Calculated properties

Crystal  Space group  System  Method  Remark  Result
Li4ZnAs2  R-3m  -  PET-MAD-S 1.6 (machine-learned potential)  -  stiffness matrix element C11 65.86 GPa; stiffness matrix element C12 8.02 GPa; stiffness matrix element C13 8.26 GPa; stiffness matrix element C33 94.69 GPa; stiffness matrix element C44 -0.27 GPa
Mo2AlNi  Cmmm  -  DFT-PBEsol  -  lowest Γ-point phonon frequency excluding acoustic modes (imaginary reported as negative) 18.65 1/cm
FRbSnTe2  P21/m, No. 11  -  PET-MAD-S 1.6 (machine-learned potential)  -  bulk modulus B 19 GPa
Ti2LiSb3  P-4m2  -  DFT-PBEsol  -  bulk modulus B 86 GPa
CuLuO2  P63/mmc, No. 194  -  DFT-PBEsol  -  static dielectric constant 11.1
AsNiSc2  Amm2, No. 38  -1% (001) biaxial strain  DFT-HSE06  -  lowest Γ-point phonon frequency excluding acoustic modes (imaginary reported as negative) 138.6 1/cm
Ca2GaO6Sb  C2/m, No. 12  -  DFT-HSE06  without LO-TO splitting  highest optical phonon frequency at Γ 789 1/cm
LiS2Sc  R3m, No. 160  -  DFT-PBEsol  -  static dielectric constant 14.9
CNb2Se2  C2/m, No. 12  -  r2SCAN+D3(BJ)+SOC  -  N(E) within ~0.4 eV of EF 0.234 states/eV per atom
NiPt2Te6  R-3  -  DFT-PBEsol  -  density 9.544 g/cm^3; mean nearest-neighbour distance 2.607 Å; a-axis lattice constant 6.884 Å; lattice parameter c 15.45 Å; mean separation ⟨d⟩ between platinum and its 6 closest neighbors 2.688 Å; mean separation ⟨d⟩ between nickel and its 6 closest neighbors 2.585 Å
YAl  Pm-3m  -  DFT-r2SCAN  -  formation enthalpy -0.46 eV/atom
Ga3LaZn2  P6/mmm, No. 191  -  DFT-PBEsol  -  bulk modulus B 77 GPa
In2N6Sc3Y  P3m1, No. 156  +1.5% (10-10) biaxial strain  DFT-r2SCAN  -  E_strained − E_unstrained 7.022 meV per atom; average in-plane stress (σxx + σyy)/2 (tensile > 0) 5.913 GPa
Al3As3In2P2  R3m, No. 160  +0.5% (0001) biaxial strain  DFT-PBEsol  -  E_strained − E_unstrained 0.551 meV per atom; average in-plane stress (σxx + σyy)/2 (tensile > 0) 0.737 GPa
Ge3Si  R3m, No. 160  -  DFT-PBEsol  -  θD from elastic constants 397.2 K
LaNRu2Si2  I4/mmm, No. 139  uniaxial strain ε = +3% along [110]  HSE12s  -  atomic volume 15.9 Å³ per atom